Calculated properties

dissociative electron attachment to gas-phase Hf(NH<sub>2</sub>) giving NH<sub>2</sub>⁻ and Hf was studied in CCSD(T)//ωB97X-D3(BJ) (remark: not checked against measurements; an atom's spin-orbit lowering may be too small), where its thermochemical reaction threshold ΔE(0 K) equals 3.73 eV. An O atom (of a hydroxyl; neighbours In at 2.19 Å (which has 6 O), In at 2.19 Å (6 O), In at 2.42 Å (3 O); H at 0.983 Å; 0.98 Å from the defect) at interstitial H (charge -1; as a hydroxyl; nearest metals In at 2.6 Å, In at 2.7 Å, Ga at 2.8 Å, In at 2.8 Å and In at 3.0 Å) in amorphous InGaZnO4 (cooled at 270 K/ps) was studied in LAK ΔSCF on r²SCAN geometries (remark: a learned potential made the glass; metals trap two of the electrons, and in HSE06 such forms are almost never as stable as charge +1; includes a lasting rearrangement of the glass; without the cell's charged background, about 0.2 eV higher per unit of positive charge), where its O 1s XPS binding energy shift vs. the mean over O atoms in the defect-free film equals 1.94 eV. TiI4 adsorbed on amorphous Si<sub>3</sub>N<sub>4</sub>, surface groups: 4.3 NH<sub>2</sub>/nm² + 4.3 NH/nm² (lateral cell area: 1.16 nm²) was studied in r²SCAN+rVV10 (remark: one patch of a glass that a learned potential made; the slab has a lower form), where its shift in the slab cell's dipole moment caused by adsorption (positive end towards vacuum counted as positive) equals -0.96 e Å, its zero-point vibrational energy correction to E<sub>ads</sub> equals 0.02 eV and its entropy change upon adsorption within the harmonic approximation, T = 250 °C, p = 1 bar equals -194 J/(mol K). Within HSE06 ΔSCF on r²SCAN+rVV10 geometries, an N atom (in C9H24HfN3; bonded to 2 C and Hf; one of 3 alike) of the adsorbed product of the step Si-H* + Hf(NEtMe)4 → Si-Hf(NEtMe)3* + HNEtMe on Si0.5Ge0.5(100)-(2×1), with one H on each dimer atom (coverage 0.82 per nm²) (remark: its lab check passed, but had no case like this; one random arrangement of the alloy; the product may have lower forms) is found to have a N 1s BE (vs. E<sub>vac</sub> of the adsorbate-free surface, one-point calibration to experiment) of 402.71 eV. Within optB88-vdW//r²SCAN+rVV10, HfCl4 adsorbed on a full inhibitor layer of (3-aminopropyl)triethoxysilane (bound by APTES + H* → SiC7H18NO2* + C2H6O; 1.4 per nm²) on amorphous SiO<sub>2</sub> surface bearing 4.1 OH groups per nm² (lateral cell area: 1.45 nm²) (remark: not checked against measurements; one patch of a glass that a learned potential made; the slab has a lower form) is found to have an adsorption energy for molecular (undissociated) adsorption, negative if favorable of -0.88 eV. The removal of one surface atom as SiF(g) on Si(110), with one H on each top Si atom, after replacing 4.8 H per nm² by F (1.25 nm² cell) was studied in r²SCAN+rVV10 (remark: not checked against measurements; an upper bound), where its energy of removal at the most favourable site found, using surface ligands where any are needed equals 5.65 eV. the TS of the protolysis SiHCl<sub>3</sub>(g) + CH<sub>3</sub>CH(CH<sub>3</sub>)OH(g) → SiHCl<sub>2</sub>OCH(CH<sub>3</sub>)<sub>2</sub>(g) + HCl(g) (singlet reaction channel) was studied in ωB97X-D3(BJ), where its distance between the H and Cl atoms of the bond being made equals 1.74 Å and its Mayer bond order of the developing hydrogen–chlorine bond equals 0.36. Within RPBE//rev-vdW-DF2, iridium(IV) fluoride (space group Fdd2, no. 43) (remark: not checked against measurements; open d shells are described poorly without a U) is found to have a ΔG<sub>f</sub>(200 °C) from Ir(s) and F<sub>2</sub>(g, 1 bar), harmonic approximation of -0.942 eV atom⁻¹, a ΔG<sub>f</sub>(300 °C) from Ir(s) and F<sub>2</sub>(g, 1 bar), harmonic approximation of -0.879 eV atom⁻¹ and a ΔG<sub>f</sub>(400 °C) from Ir(s) and F<sub>2</sub>(g, 1 bar), harmonic approximation of -0.816 eV atom⁻¹.